First-principles data

Task: estimate the HSE06 (relaxed in HSE06) + transition-state theory with r²SCAN prefactors result for an O vacancy in amorphous In-Zn oxide (In:Zn = 1:5) (150-atom sample no. 2) (remark: a learned potential made the glass; not checked against measurements; a lower path may be missing).
Answer: log10 of the defect diffusivity in cm²/s, charge +2, 100 °C -24.2, log10 of the defect diffusivity in cm²/s, charge +2, 200 °C -19.1, log10 of the defect diffusivity in cm²/s, charge +2, 300 °C -15.9 and log10 of the defect diffusivity in cm²/s, charge +2, 400 °C -13.6